Fe10TiHf (C2/m, monoclinic)
functional: PET-OMat-S (machine-learned potential)
bulk modulus K: 162 GPa

NbTaAs2 (Imm2, orthorhombic)
functional: DFT (LDA)
bulk modulus K: 193 GPa